Computed values

Calculations on rhombohedral ordered Mg0.5Zn0.5O (space group R-3m) with PBEsol+D3 yield a volume per atom of 9.4 A^3/atom.

Calculations on orthorhombic InNa3Se2 (space group Pmmm) (at 0.5 gigapascals) with WC (remark: doubtful: the k-mesh, or the interpolation on it, may be too coarse) yield a volume per atom of 30.4 A^3/atom.

Calculations on FeCo2NiB4 (space group Pm) with DFT (PBEsol) yield a volume per atom of 7.6 A^3/atom.

With PET-MAD-S 1.6 (machine-learned potential), we obtain for monoclinic CGe3Si6Sn2 (space group Cm) ((001) plane strained biaxially by -1.5%) a volume per atom of 20.6 A^3/atom.

With LDA (VWN), we obtain for MnTe (space group P63/mmc) (+0.75% shear strain between [0001] and [1-100]) a mean Fermi velocity ⟨vF⟩ of 3.010 10⁵ m/s and a maximum local spin moment of 3.670 μB. As measured, unstrained MnTe (NiAs type, P63/mmc) has an ordered moment of 5 μB (for Mn).

With DFT (PBE), we obtain for Ruddlesden-Popper HfO4Sr2 (space group I4/mmm) (-1% axial strain in the [100] direction) a volume per atom of 15.4 A^3/atom.

Calculations on monoclinic AgCu3Ni2Sn2 (space group Pm) ((001) plane strained biaxially by +2%) with DFT (PBE) yield an average DOS within approximately ±0.2 eV of the Fermi level of 0.443 states/eV per atom.

With DFT-LDA, we obtain for AlB3N3Sb (space group Pmm2) (remark: doubtful: it includes the strain energy of another functional's geometry) a formation energy per atom of -0.31 eV/atom.